C31H19N3 in Cc, monoclinic | rVV10 | shortest H–X distance (X in the first shell): 1.087 Å | longest H–neighbour distance in the first coordination sphere: 1.091 Å
C8H10 in P21/c | HSE06+D3 | shortest H–X distance (X in the first shell): 1.082 Å | longest H–neighbour distance in the first coordination sphere: 1.094 Å
C12H12O4 in C2/m | r²SCAN+D3(BJ) | shortest H–X distance (X in the first shell): 1.084 Å | longest H–neighbour distance in the first coordination sphere: 1.088 Å
C8H6S2 in P21/c, monoclinic | HSE06+D3 | shortest H–X distance (X in the first shell): 1.079 Å | longest H–neighbour distance in the first coordination sphere: 1.082 Å